Calculations on Ag on Hf's site in monoclinic HfO2 [P21/c] (net spin 1 μB at charge -2 and 0 μB at charge -3) with HSE06 yield a charge-state transition level (-2/-3) referenced to the VBM of 2.98 eV and a charge-state transition level (-2/-3) under the CBM of 2.74 eV.